Task: estimate the PET-OMat-S (machine-learned potential) result for Nb₂TiMo₂ [I4/mmm, No. 139].
Answer: isotropic shear modulus μ (Hill approximation) 37.72 GPa, VRH-averaged elastic modulus E 105.7 GPa, elastic stiffness constant C11 272.4 GPa, elastic stiffness constant C12 142.8 GPa, elastic stiffness constant C13 136.5 GPa and elastic stiffness constant C33 231.1 GPa